{"compound": "clean amorphous Al2O3", "system": "surface Al atom (bonded to 3 O, and to Cl of the adsorbate; 0.2 Å below the adsorbate-free surface's top heavy atom) beside intact adsorbed AlCl3, coverage 0.90 per nm²", "method": "HSE06 ΔSCF on r2SCAN+rVV10 geometries", "remark": "its lab check passed, but had no case like this; one small patch, and a learned potential made the glass; partly dissociated, with a bond stretched by over 18%; its calibration, in a metal, may not carry over; a bond of the surface opens", "Al 2p3/2 BE (vs. E_vac of the adsorbate-free surface, one-point calibration to experiment) [eV]": 80.44}